Computed values

perovskite strontium hafnium sulfide / DFT (r2SCAN) (remark: the crystal is unstable) / energy to give off solid S 2.15 eV per S atom
WMo<sub>2</sub>B<sub>2</sub> (Cmmm, No. 65) / DFT (r2SCAN) / bulk modulus 326 GPa
La<sub>8</sub>Ru<sub>3</sub>I<sub>4</sub> (R-3m, No. 166) / r²SCAN+rVV10 / net moment 0.00 μB/atom
CoSO<sub>4</sub>·H<sub>2</sub>O (C2/c, No. 15) / a test of r²SCAN+U's magnetic order (no splitting calculated) / mean altermagnetic splitting in HSE06 0.000 eV